Computed values

DFT (r2SCAN) run on a-InGaZnO (In:Ga:Zn = 2:3:1), Ga atom (bonded to 5 O; 3.79 Å from the defect) at an O vacancy holding two H (charge +2; as one H on metal and a hydroxyl; the missing O was bonded to 1 In and 2 Ga; nearest metals Ga at 1.8 Å, In at 2.2 Å, Ga at 2.5 Å, Ga at 3.4 Å and Ga at 3.8 Å) (remark: such values missed their lab check; a learned potential made the glass) finished: ⁷¹Ga quadrupole coupling constant (C_Q) = 17.6 MHz, ηQ = 0.32
rev-vdW-DF2 run on H in place of one Al atom 5.4 Å below the Al-terminated Al3Ti(110) surface, H sits at the side of the vacancy, whose formation is included finished: signed vertical distance of H above the clean slab's top atoms = -5.47 Å, off-centre displacement of the hydrogen atom = 1.39 Å, r(H–nearest Ti) = 1.97 Å, r(H–nearest Al) = 1.98 Å, net charge on hydrogen (Bader partitioning) = -0.70 e, largest shift in a host atom's position = 0.13 Å
DD-r²SCAN run on alpha-gallium mononitride, S_N–Vac_N pair, net magnetization 1 μB (q = +1), 0 μB (q = 0) finished: (+/0) charge transition level above the VBM = 2.79 eV, (+/0) charge transition level below the CBM = 0.90 eV
DFT-PBEsol run on As substituting for Si at the coincidence interface of tetragonal MoSi2(110) with bcc Ta(110), areal solute density 1/1.06 nm⁻², commensurate 3:7 surface cells, θ = 24.7°, ε(Ta) = 1.4%, -3.1% (remark: the same calculation in r2SCAN missed its lab check; an idealized interface, with no sites tried inside the Ta; the conductor would break within itself first) finished: solute-induced change in the work of separation per solute atom in the Rice-Wang model, solute on the MoSi2 side after fracture (negative = embrittling) = -0.39 eV
RPBE ΔSCF on r²SCAN+rVV10 geometries run on bare Cu(110), surface Cu atom (bonded to H and 7 Cu; 0.1 Å above the adsorbate-free surface's top heavy atom) beside the adsorbed product of the step SiH4 → SiH3* + H*, coverage 0.93 per nm² (remark: its lab check passed, but had no case like this; the product may have lower forms) finished: binding energy of the Cu 2p3/2 photoemission line (zero at the Fermi level, calibrated using one measured line) = 932.60 eV, binding energy offset of the copper 2p3/2 photoemission peak from the substrate's own peak = -0.21 eV
r²SCAN+rVV10 run on a shorted capacitor of wurtzite Al0.67Sc0.33N (0001) between Mo(110) electrodes, 8 cation planes thick, ordered alloy with zigzag chains of the rarer cation, bcc Mo strained to fit the film, single domain, with Y in place of all the outermost cations at its top interface, polarized toward the top interface (remark: not checked against measurements; an interface reacted) finished: mid-film out-of-plane polarization as a fraction of the bulk value = 104 %
TASK on r²SCAN geometries run on Cl-doped wurtzite CdS (P6₃mc) with 6.25% of the S sites replaced by Cl (1.2×10²¹ cm⁻³), ordered neutral dopants, r2SCAN+rVV10 lattice parameters of the pristine host, spin-orbit coupling neglected (remark: not checked against measurements) finished: penetration of the Fermi level into the conduction band of the impurity-free host with as many electrons in a uniform positive background = 1.227 eV
r²SCAN+rVV10 run on polar orthorhombic (Pca21) HfO2 with Sr on 6.25% of the cation sites and compensating vacancies on 3.12% of the O sites, clamped to the polar phase's (001) plane at -2% biaxial strain, in its own lowest orientation, one quasi-random Hf30Sr2O62 cell (remark: not checked against measurements) finished: smallest pseudocubic lattice constant = 4.921 Å, length of the middle pseudocubic axis = 5.153 Å, longest edge of the pseudocubic cell = 5.281 Å
DFT-PBEsol run on SiO2(101) (α-cristobalite, 4.9 single silanols/nm²), band of the Hf-O stretch of OH bonded to Hf and Ta (mixed with the Ta-O stretch of OH bonded to Hf and Ta; one mode per cell) at the reacting site after the step Ta-O-H* + HfCl4 → Ta-O-HfCl3* + HCl (earlier: TaCl5 binds at O-H and loses Cl as HCl, then H2O replaces the grafted group's Cl with OH, releasing HCl (four times)), A_cell = 1.6 nm² (remark: such values missed their lab check in r2SCAN+rVV10; the product may have lower forms) finished: harmonic wavenumber = 437 cm⁻¹
TASK on r²SCAN geometries run on ZnTe (space group F-43m) doped with 5.6×10²⁰ cm⁻³ P occupying 3.12% of the Te sublattice, ordered neutral dopants, r2SCAN+rVV10 lattice parameters of the pristine host, spin-orbit coupling neglected (remark: not checked against measurements) finished: energy separation of the L valley from the lowest conduction band minimum in the undoped crystal = 0.259 eV, change in L-valley energy upon doping, measured from the conduction band edge = 0.021 eV
r²SCAN+rVV10 run on surface-fluorinated rutile-type SnO2(110) with an areal F density of 9.3 nm⁻², top Sn atom (originally bonded to 5 O and 1 F) carrying 4 tfac (the surface has 4 F fewer; tfac = trifluoroacetylacetonate), A = 1.29 nm² per surface cell (remark: a state may be metastable; crowded by its periodic images; sensitive to the slab's thickness) finished: Sn Bader charge = 2.67 e, sum of the Bader charges of the ligands = -2.54 e, outward displacement of the Sn atom = 4.55 Å, Nb(Sn–surface), remaining = 0
r²SCAN on HSE06 geometries run on zircon (ZrSiO4), F_O–F_O pair, charge +1, spin 1/2, about C2 symmetry, nucleus: O with 1 Si at 1.63 Å and 2 Zr at 2.14 to 2.25 Å, 4.28 Å from the atom with the most spin, mean of 2 alike (remark: this charge is never the stable one; in a test radical the isotropic part was over 25% off the all-electron value) finished: Fermi contact hyperfine coupling a_iso of ¹⁷O = -1.37 MHz, ¹⁷O dipolar hyperfine coupling T (A∥ = a_iso + 2T) = -0.11 MHz
r²SCAN+rVV10 run on shorted capacitor of wurtzite Al0.67Sc0.33N (0001) on W(110) and under Al(111), 8 cation planes thick, ordered alloy with zigzag chains of the rarer cation, bcc W and fcc Al strained to fit the film, abrupt single-domain model, polarized toward the top interface, planes counted from the interface that the polarization points away from (remark: not checked against measurements) finished: out-of-plane polar cation–anion displacement in cation layer 1 = 0.53 Å, out-of-plane polar cation–anion displacement in cation layer 2 = 0.51 Å, out-of-plane polar cation–anion displacement in cation layer 3 = 0.51 Å, out-of-plane polar cation–anion displacement in cation layer 4 = 0.51 Å, out-of-plane polar cation–anion displacement in cation layer 5 = 0.51 Å, out-of-plane polar cation–anion displacement in cation layer 6 = 0.50 Å
r²SCAN on r²SCAN+rVV10 geometries run on substitutional Sc_Zr defect at the (010) 180° domain wall of Pca2_1 ZrO2, opposite tetragonal-mode signs in the two domains, no polar-layer offset (locally Pbca), q = -1, defect at nonpolar parent coordinates (0, 0, 0), 54 Å² of DW per defect (remark: not checked against measurements; uncorrected for its images' field, which can attract the wall) finished: binding energy of the defect to the domain wall, positive for attraction = 0.023 eV, abs(E_domain 1 − E_domain 2) of the defect = 0.000 eV
RPBE//rev-vdW-DF2 run on decomposition of surface-bound Si2Cl6 to surface-bound SiCl2SiCl3 and Cl on Si-terminated CoSi2(111) bearing an Cl precoverage of 8.1 per nm², lateral cell area: 1.12 nm² (remark: the surface itself rearranges; the saddle has no imaginary mode on a rigid slab; the layer rearranges into a higher form than its reference, and a lower one may exist; the saddle is mainly another motion than the bond's breaking; the reactant is unbound in this method, so this means little) finished: forward activation barrier from the adsorbed reactant = 5.48 eV
r²SCAN on r²SCAN+rVV10 geometries run on H-terminated Si(111) (one H per top-layer Si atom), C atom (in C2H2F3O2; bonded to H, 2 O and C) of reacted CF3COOH (turned into C2H2F3O2 (with H from the slab, on Si)), at a coverage of 0.87/nm² (remark: other products may be lower) finished: Bader charge on C in the ground state = 1.21 e, Q_Bader of C (final state, incl. core-hole charge) = 0.02 e, adsorbate's uptake of Bader electrons in response to core ionisation (overstates the charge transfer) = 0.16
hybrid DFT (HSE06) run on N substituting for O near the a-Al2O3/a-InGa3Zn2O8 interface, mixed Ga/In coordination (2 Ga, 1 In), 1.1 Å inside a-InGa3Zn2O8 from interface 1 (remark: one site in one model; includes a wider rearrangement of the stack; not converged with the cell's size; an unsure charge correction; its depth differs with its charge; this method missed its lab check) finished: (+5/+4) charge transition level above the VBM of amorphous InGa3Zn2O8 = 1.34 eV, conduction band minimum of amorphous InGa3Zn2O8 minus the (+5/+4) charge transition level = 1.52 eV, (+5/+4) charge transition level above the VBM of amorphous Al2O3 = 1.09 eV, conduction band minimum of amorphous Al2O3 minus the (+5/+4) charge transition level = 4.35 eV, (+4/+3) charge transition level above the VBM of amorphous InGa3Zn2O8 = 1.77 eV, conduction band minimum of amorphous InGa3Zn2O8 minus the (+4/+3) charge transition level = 1.09 eV
hybrid DFT (HSE06) run on bixbyite In2O3 (space group Ia-3), Ga on In's site next to Mo on In's site, charge +2, spin 1/2, on the In site with 6 O at a mean 2.19 Å and the In site with 6 O at a mean 2.19 Å, about C1 symmetry, nucleus: Mo with 6 O at 1.82 to 2.21 Å, part of the defect and with the most spin (remark: transition-metal guests' couplings missed their lab check; the orbital term is left out, and may be large) finished: smallest-magnitude principal value of the ⁹⁵Mo hyperfine tensor = 47.5 MHz, ⁹⁵Mo principal hyperfine coupling constant of intermediate magnitude = 71.8 MHz, largest-magnitude principal value of the ⁹⁵Mo hyperfine tensor = 165 MHz, core-polarization contribution to the isotropic ⁹⁵Mo hyperfine constant = 19.1 MHz
ωB97M-V//ωB97X-D3(BJ) run on gas-phase dissociation Te(NEt2)(OH) → Te(NEt2) + OH (remark: not checked against measurements) finished: 0 K bond dissociation energy = 2.71 eV
DFT-PBEsol run on amorphous InGaZnO4 with 6.9 OH per nm², band of the bend of OH bonded to In and Zr (the higher in wavenumber of 2 such; one mode per cell) at the reacting site before the step O-ZrCl3* + H2O → O-ZrCl2(OH)* + HCl (earlier: ZrCl4 binds at O-H and loses Cl as HCl), 1.2 nm² cell (remark: not checked against measurements; one small patch, and a learned potential made the glass; other bonds also changed, which the equation doesn't show) finished: IR intensity per cell with the field normal to the surface = 15 km/mol
r²SCAN+rVV10//rev-vdW-DF2 run on reaction Si2H6* + F* → SiH3SiH2* + HF* on Si-terminated PtSi(011) (axes b < a < c) precovered with 5.1 F per nm², lateral cell area: 1.58 nm² (remark: the same calculation in rev-vdW-DF2 missed its lab check on clean surfaces' barriers; it may split as it lands; the surface itself rearranges; only an estimate, as no saddle converged) finished: transition-state energy relative to the separately adsorbed reactants = 1.82 eV
DFT (r2SCAN) run on zinc-blende gallium monophosphide (space group F-43m, cubic), Si_Ga–Si_Ga pair, charge +1, C2v symmetry, local vibrational mode: the 3rd highest of 6, shared by the defect's Si and Si (remark: a nearby empty level may soften the modes too much) finished: Δω_harm (²⁸Si → ³⁰Si, both defect Si atoms) = -8.1 cm⁻¹
harmonic transition-state theory on r²SCAN+rVV10//rev-vdW-DF2 run on SiH3CH3_ad → CH3_ad + SiH3_ad on Br-precovered TaSi2(10-12) (Si-term., 7.9 Br_ad/nm²), lateral cell area: 1.53 nm² (remark: the same calculation in rev-vdW-DF2 missed its lab check on clean surfaces' barriers; the surface itself rearranges; an adsorbed state may be short-lived; the layer has a lower arrangement that the search missed; the layer rearranges into a higher form than its reference, and a lower one may exist; may include a further rebuilding of the surface) finished: log10 k_fwd (s⁻¹) at 200 °C = -33.9, log10 k_fwd (s⁻¹) at 300 °C = -26.1, log10 k_fwd (s⁻¹) at 400 °C = -20.7, log₁₀(k_−1/s⁻¹), reverse step, per site with θ = 1 for each reacting adsorbate, T = 300 °C = -7.4
DFT (r2SCAN) run on NbSi2 (space group P6222), Sb migration by the vacancy mechanism, on Si's site, paired with a vacancy of Si (remark: not checked against measurements; activation energies built on it missed their lab check) finished: activation energy for migration in three dimensions = 1.19 eV, maximum saddle-point energy of the dopant-moving jumps, with the lowest dopant–vacancy pair as zero = 0.91 eV
LAK on r²SCAN geometries run on a-InGaZnO (In:Ga:Zn = 4:1:1), In atom (bonded to 5 O and 1 H; to 5 O without the defect; 2.29 Å from the defect) at an O vacancy holding one H (charge -1; as H on metal; the missing O was bonded to 3 In; nearest metals In at 2.0 Å, In at 2.1 Å, In at 2.3 Å, In at 3.1 Å and In at 3.3 Å) (remark: such values missed their lab check, which had only other elements; a learned potential made the glass; metals trap two of the electrons, and in HSE06 such forms are almost never as stable as charge +1; includes a lasting rearrangement of the glass) finished: ¹¹⁵In C_Q = 221 MHz
r²SCAN+rVV10 run on fluorinated α-Al2O3(0001), θ(F) = 15.3 nm⁻², ligand transfer F* + Zn(C2H5)2 → C2H5* + ZnF(C2H5), which hands C2H5 to a top Al atom (originally bonded to 3 O and 3 F), A = 1.37 nm² per surface cell finished: zero-point correction to the activation barrier from the adsorbed state = -0.05 eV, zero-point energy correction to the transition-state energy, relative to the separated reactants = -0.04 eV, zero-point energy contribution to the adsorption energy prior to reaction = 0 eV, ZPE correction to the reaction energy (separated reactants → separated products) = -0.01 eV
HSE06 on r²SCAN+rVV10 geometries run on bilayer of α-In2Se3-type Ga2Te3 (fourfold side down) on α-In2Se3-type Ga2Te3 (fourfold side up) in AcBbA BaAcB stacking, site letters run upward through the stack, cations lowercase and anions uppercase (remark: not checked against measurements; a layer's own planes slip at some shifts, so it may keep its form only by symmetry) finished: VB maximum at 0.30 of the Γ-to-M segment (upper vacuum level set to zero) = -5.551 eV, layer 1 character of the valence-band maximum (bottom layer = 1) = 50 %, layer 2 character of the valence-band maximum (bottom layer = 1) = 50 %, CB minimum w.r.t. the vacuum above the top surface (k at 0.96 of Γ→M) = -4.854 eV, share of the CBM partial charge density in layer 1 from the bottom = 50 %, share of the CBM partial charge density in layer 2 from the bottom = 50 %
r²SCAN ΔSCF on r²SCAN+rVV10 geometries run on pristine GaAs (110) facet, N atom (bonded to 2 C and Sn, and to Ga of the surface) of intact adsorbed Sn(NMe2)4, at a coverage of 0.74/nm² (remark: not checked against measurements; partly dissociated, with a bond stretched by over 18%) finished: N 1s core-level shift (CLS) referenced to N with 2 C and one Sn as bonded neighbors in the isolated Sn(NMe2)4 molecule = 0.35 eV, initial-state shift ΔE_init(N 1s) relative to N bonded to 2 C and Sn in a free Sn(NMe2)4 molecule = 2.20 eV, ΔEFS, final-state part of the N 1s CLS referenced to N bound to 2 C and Sn in gaseous Sn(N(CH3)2)4 = -1.85 eV
LAK on r²SCAN geometries run on amorphous ternary oxide containing gallium and zinc in a mole ratio of 1 to 5, O atom (bonded to 4 Zn at 1.92 to 2.08 Å), no defects, quench #5 (remark: such values missed their lab check; a learned potential made the glass) finished: ¹⁷O quadrupole coupling constant (C_Q) = 2.07 MHz
TASK run on O vacancy with added N near the interface of HfO2/SiO2 on Si0.75Ge0.25(001) strained to Si, a-SiO2 region, distance d = 0.1 Å from interface 1, SiO2 on the top Si0.75Ge0.25(001) face (remark: one site in one model; one charge is only metastable; the same calculation in HSE06 missed its lab check) finished: Fermi level position above the Si0.75Ge0.25 VBM where the stable charge state changes between +1 and 0 = -0.97 eV
PBEsol on rescaled r²SCAN geometries run on columbium carbide (space group Fm-3m, cubic), N_i, 1 bar N2 atmosphere, in the absence of compound formation (remark: not checked against measurements; the defect's cell may have distorted, which slightly raises its energy) finished: log₁₀ solubility of N (N/host atomic ratio) at 100 °C = -50.9, log₁₀ solubility of N (N/host atomic ratio) at 400 °C = -29.6, log₁₀ solubility of N (N/host atomic ratio) at 800 °C = -19.7
transition-state theory on RPBE with r²SCAN+rVV10's prefactor run on a single Bi adatom at a close-packed step of Ag(100) (remark: the same calculation in r2SCAN+rVV10 missed its lab check on barriers) finished: terrace hopping rate per path at 25 °C = 34 s⁻¹, terrace hopping rate per path at 100 °C = 4800 s⁻¹, terrace hopping rate per path at 250 °C = 1.3e+06 s⁻¹, terrace hopping rate per path at 400 °C = 3e+07 s⁻¹